Computed values

With PBEsol, we obtain for Ca₂Ti₃O₈ [C2/m] a highest zone-centre vibration of the computed cell of 683.9 cm⁻¹.
Calculations on MnFeNi₄Pt₂ [I4/mmm] with PET-OMat-S (machine-learned potential) yield a transverse speed of sound in a polycrystal of 2.787 km/s and an elastic Debye temperature of 397.6 K.
With PET-OMat-S (machine-learned potential), we obtain for ordered GeSe₁.₅S₀.₅ [C2] a formation energy of -0.27 eV/atom.
With r2SCAN, we obtain for substitutional lead on the zirconium site in Hf₃ZrMo₂N₆ [R3] (on 1 of 4 sublattice sites) a lattice constant a of 5.281 Å, a lattice constant c of 17.27 Å, a mean distance from the doped site to its 6 nearest neighbours of 2.569 Å and a change in volume per atom of 1.674 %.
With LDA, we obtain for the (112̄0) facet of NiAs-type TiAs (7.2 Å thick film) a theoretical band gap of 0.00 eV.
Calculations on face-centered cubic Co with MEAM (force field) yield a longitudinal speed of sound in a polycrystal of 5.942 km/s, a transverse speed of sound in a polycrystal of 3.159 km/s and an elastic Debye temperature of 471.8 K. Experimentally, it has a Debye temperature of 410 K (cubic). Experimentally, Co (hcp, P63/mmc) has a longitudinal speed of sound of 5.73 km/s (293 K) and a transverse speed of sound of 3037 m/s (polycrystal).
With PBEsol, we obtain for the (11-20) surface of ferroelectric LiNbO3 [R3c] (10.3 Å film) an electron affinity of 3.88 eV. When LiNbO3 (R3c) is measured, the electron affinity is 1.5 eV.
With AM05, we obtain for a neutral Mg vacancy (site 1 of 2) in SrMg2 [P63/mmc] (36-atom cell, Mg-rich) (remark: doubtful: it includes the strain energy of another functional's geometry) a formation energy of 0.95 eV.
Calculations on substitutional arsenic on the sulfur site in Se₃S [P3₁] (on 1 of 9 sublattice sites) with PBEsol yield a theoretical widest gap near the Fermi level of 0.585 eV and a theoretical gap between filled and empty levels of 0.000 eV.
With LDA, we obtain for a neutral bismuth-on-tellurium antisite defect (site 3 of 4) in kochkarite (PbBi₄Te₇) [P3̄m1] (supercell size: 36 atoms, reference: pure elements) (remark: doubtful: it includes the strain energy of another functional's geometry) a formation energy of 0.83 eV.
Calculations on the (112̄0) facet of TiNbN₂ [P6̄m2] (8.8 Å thick film) with PBE yield a mean distance to the nearest neighbour of 2.089 Å, a distance between the film's outermost nuclei of 7.219 Å and a shortest distance between two atoms of 1.969 Å.
Calculations on ordered Mg₂Si₀.₅Ge₀.₅ [P4/mmm] with PBE yield a density of 2.525 g/cm³, a mean distance to the nearest neighbour of 2.762 Å, a mean distance from Si to its 8 nearest neighbours of 2.760 Å and a mean distance from Ge to its 8 nearest neighbours of 2.770 Å.